Calculated properties

crystal & case & functional & remark & result \\
\hline
amorphous In-Ga-Zn oxide (In:Ga:Zn = 3:1:1) & O atom (bonded to 1 In, 1 Ga and 2 Zn; 2.99 Å from the defect) at an O vacancy with one H 3.6 Å away (charge -1; as H on metal; the missing O was bonded to 2 In and 1 Zn; the metals nearest to the vacant site are In at 1.6 Å, In at 2.1 Å, In at 2.2 Å, Zn at 2.6 Å and Zn at 3.1 Å) & r²SCAN & such values missed their lab check; a learned potential made the glass; it may ionize in a larger cell; metals trap two of the electrons, and in HSE06 such forms are almost never as stable as charge +1 & oxygen-17 quadrupolar coupling C_Q 1.62 MHz; asymmetry parameter of the nuclear quadrupole interaction 0.38 \\
amorphous In-Ga-Zn oxide (In:Ga:Zn = 3:2:1) & O atom (neighbours Ga at 1.95 Å (which has 4 O), Zn at 2.04 Å (4 O), In at 2.20 Å (5 O), In at 2.29 Å (7 O); 2.91 Å from the defect) at an O vacancy holding one H (charge -1; as H on metal; the missing O was bonded to 1 In, 1 Ga and 2 Zn; nearest metals Ga at 1.8 Å, Zn at 1.8 Å, In at 2.4 Å, Zn at 2.4 Å and Ga at 2.6 Å) & HSE06 on r²SCAN geometries & such values missed their lab check; a learned potential made the glass; it may ionize in a larger cell; metals trap two of the electrons, and in HSE06 such forms are almost never as stable as charge +1; the sign means little, as η is near 1 & oxygen-17 quadrupolar coupling C_Q 3.11 MHz; asymmetry parameter of the nuclear quadrupole interaction 0.92 \\
amorphous InGaZnO_x (In/Ga/Zn molar ratio 5/1/3) & O atom (bonded to 1 In, 1 Ga and 1 Zn; 2.64 Å from the defect) at an O vacancy holding one H (charge -1; as H on metal; the missing O was bonded to 4 In; nearest metals In at 1.7 Å, In at 1.8 Å, In at 2.2 Å, In at 2.4 Å and Zn at 3.2 Å) & r²SCAN & such values missed their lab check; a learned potential made the glass; it may ionize in a larger cell; metals trap two of the electrons, and in HSE06 such forms are almost never as stable as charge +1; the sign means little, as η is near 1 & oxygen-17 quadrupolar coupling C_Q -4.54 MHz; asymmetry parameter of the nuclear quadrupole interaction 0.90 \\
amorphous InGaZnO_x (In/Ga/Zn molar ratio 5/1/6) & O atom (bonded to 2 In and 2 Zn; 3.21 Å from the defect) at interstitial H (charge -1; as H on metal; nearest metals Zn at 1.7 Å, Zn at 1.9 Å, In at 2.3 Å, Zn at 2.5 Å and Zn at 3.1 Å) & LAK on r²SCAN geometries & such values missed their lab check; a learned potential made the glass; usually not the lowest form at this charge; includes a lasting rearrangement of the glass & oxygen-17 quadrupolar coupling C_Q 1.32 MHz \\
amorphous InGaZnO_x (In/Ga/Zn molar ratio 1/4/1) & O atom (bonded to 3 Ga and 1 Zn; to 2 Ga and 1 Zn without the defect; 2.47 Å from the defect) at interstitial H (charge -1; as H on metal; nearest metals Ga at 1.7 Å, Zn at 1.9 Å, Zn at 2.6 Å, Ga at 3.1 Å and Ga at 3.3 Å) & LAK on r²SCAN geometries & such values missed their lab check; a learned potential made the glass; usually not the lowest form at this charge & oxygen-17 quadrupolar coupling C_Q 3.08 MHz \\
amorphous Ga-Zn-O with Ga:Zn = 1:5 & O atom (bonded to 1 Ga and 2 Zn; to 1 Ga and 3 Zn without the defect; 2.82 Å from the defect) at an O vacancy holding two H (charge 0; as two H on metals; the missing O was bonded to 1 Ga and 3 Zn; nearest metals Ga at 1.8 Å, Zn at 2.0 Å, Zn at 2.7 Å, Zn at 2.8 Å and Zn at 3.1 Å) & HSE06 on r²SCAN geometries & such values missed their lab check; a learned potential made the glass & oxygen-17 quadrupolar coupling C_Q 2.29 MHz \\
amorphous In-Ga-O with In:Ga = 1:5 & O atom (bonded to 3 Ga; 2.69 Å from the defect) at an O vacancy with one H 3.0 Å away (charge -1; as H on metal; the missing O was bonded to 3 Ga; the metals nearest to the vacant site are Ga at 1.4 Å, Ga at 1.7 Å, Ga at 2.2 Å, Ga at 3.5 Å and Ga at 3.5 Å) & HSE06 on r²SCAN geometries & such values missed their lab check; a learned potential made the glass; metals trap two of the electrons, and in HSE06 such forms are almost never as stable as charge +1; includes a lasting rearrangement of the glass & oxygen-17 quadrupolar coupling C_Q 3.93 MHz \\
amorphous In-Zn oxide (In:Zn = 1:2) & O atom (bonded to 1 In and 3 Zn; 3.39 Å from the defect) at an O vacancy (charge 0; the missing O was bonded to 2 In and 1 Zn; nearest metals Zn at 1.6 Å, In at 1.7 Å, In at 1.8 Å, In at 3.3 Å and Zn at 3.6 Å) & HSE06 on r²SCAN geometries & such values missed their lab check; a learned potential made the glass & oxygen-17 quadrupolar coupling C_Q 3.28 MHz \\
amorphous In-Zn oxide (In:Zn = 5:1) & O atom (bonded to 1 In and 2 Zn at 1.91 to 2.07 Å), defect-free, quenched sample 3 & r²SCAN & such values missed their lab check; a learned potential made the glass & oxygen-17 quadrupolar coupling C_Q 4.41 MHz; asymmetry parameter of the nuclear quadrupole interaction 0.29 \\
amorphous InGaZnO_x (In/Ga/Zn molar ratio 3/1/2) & O atom (bonded to 2 In and 2 Zn; 3.75 Å from the defect) at an O vacancy with one H 4.4 Å away (charge -1; as H on metal; the missing O was bonded to 3 In; the metals nearest to the vacant site are In at 1.5 Å, In at 2.2 Å, Ga at 2.5 Å, In at 2.7 Å and In at 3.5 Å) & r²SCAN & such values missed their lab check; a learned potential made the glass; it may ionize in a larger cell; metals trap two of the electrons, and in HSE06 such forms are almost never as stable as charge +1; includes a lasting rearrangement of the glass & oxygen-17 quadrupolar coupling C_Q -1.03 MHz; asymmetry parameter of the nuclear quadrupole interaction 0.80 \\
amorphous InGaZnO_x (In/Ga/Zn molar ratio 1/2/1) & O atom (bonded to 1 In and 2 Ga; 3.48 Å from the defect) at interstitial H (charge -1; as a hydroxyl; nearest metals Ga at 2.5 Å, Ga at 2.5 Å, Ga at 2.8 Å, In at 2.8 Å and In at 3.0 Å) & r²SCAN & such values missed their lab check; a learned potential made the glass; it may ionize in a larger cell; metals trap two of the electrons, and in HSE06 such forms are almost never as stable as charge +1; includes a lasting rearrangement of the glass & oxygen-17 quadrupolar coupling C_Q 5.96 MHz; asymmetry parameter of the nuclear quadrupole interaction 0.22 \\
amorphous Ga-Zn-O with Ga:Zn = 1:1 & O atom (bonded to 1 Ga and 2 Zn; 3.78 Å from the defect) at an O vacancy (charge 0; the missing O was bonded to 2 Ga and 1 Zn; nearest metals Zn at 1.5 Å, Ga at 1.6 Å, Ga at 2.5 Å, Zn at 3.0 Å and Ga at 3.3 Å) & r²SCAN & such values missed their lab check; a learned potential made the glass & oxygen-17 quadrupolar coupling C_Q 4.87 MHz; asymmetry parameter of the nuclear quadrupole interaction 0.32 \\
amorphous Ga-Zn-O with Ga:Zn = 1:2 & O atom (bonded to 1 Ga and 3 Zn; 2.90 Å from the defect) at an O vacancy (charge +2; the missing O was bonded to 1 Ga and 3 Zn; nearest metals Zn at 2.5 Å, Zn at 2.7 Å, Zn at 2.8 Å, Zn at 2.9 Å and Ga at 3.0 Å) & HSE06 on r²SCAN geometries & such values missed their lab check; a learned potential made the glass; includes a lasting rearrangement of the glass & oxygen-17 quadrupolar coupling C_Q -2.69 MHz \\
amorphous In2O3 & O atom (bonded to 4 In; 3.65 Å from the defect) (the lower in coupling of 2 such) at interstitial H (charge -1; as a hydroxyl; nearest metals In at 2.5 Å, In at 2.6 Å, In at 2.6 Å, In at 2.7 Å and In at 3.0 Å) & HSE06 on r²SCAN geometries & such values missed their lab check; a learned potential made the glass; it may ionize in a larger cell; metals trap two of the electrons, and in HSE06 such forms are almost never as stable as charge +1; includes a lasting rearrangement of the glass & oxygen-17 quadrupolar coupling C_Q -3.61 MHz \\
amorphous In-Ga-O with In:Ga = 2:1 & O atom (bonded to 2 In and 2 Ga at 1.92 to 2.17 Å), quenched sample no. 4, free of defects & r²SCAN & such values missed their lab check; a learned potential made the glass & oxygen-17 quadrupolar coupling C_Q -2.42 MHz; asymmetry parameter of the nuclear quadrupole interaction 0.56 \\
amorphous InGaZnO_x (In/Ga/Zn molar ratio 4/1/1) & O atom (bonded to 3 In and 1 Zn; 2.73 Å from the defect) at an O vacancy holding two H (charge +2; as one H on metal and a hydroxyl; the missing O was bonded to 3 In; nearest metals In at 2.1 Å, In at 2.1 Å, In at 2.2 Å, In at 3.0 Å and In at 3.5 Å) & LAK on r²SCAN geometries & such values missed their lab check; a learned potential made the glass; the structure isn't a minimum in HSE06 & oxygen-17 quadrupolar coupling C_Q -1.55 MHz \\